Simulation summary

[DFT-PBEsol] KYLuF7 in No. 38: formation energy = -3.85 eV per atom
[DFT (r2SCAN)] Na4RaP2 in No. 166, -3% strain along [1-100], no Poisson relaxation: softest optical mode frequency at q = 0 (negative if unstable) = 56.60 cm^-1
[DFT (LDA)] Na2SrSiO4 in No. 121 (remark: doubtful: it includes the strain energy of another functional's geometry): formation energy = -2.75 eV per atom
[DFT-PBEsol] TlAlPAs in P-4m2: formation energy = -0.13 eV per atom
[PBE0] FePTe in No. 14: theoretical lowest direct band-gap energy E_dir = 2.720 eV
[DFT-PBEsol] ZrV3Ru4 in No. 229: net spin moment = 0.19 μB/atom
[TM] rock-salt YN in Fm-3m, +3% uniaxial strain along [001]: energy difference ΔE with respect to the unstrained lattice = 10.99 meV atom⁻¹, uniaxial stress (+ tensile, − compressive) = 7.831 GPa
[DFT-PBEsol] Mo2RuNi in No. 139 (remark: without LO-TO splitting): top zone-centre optical mode = 244 cm^-1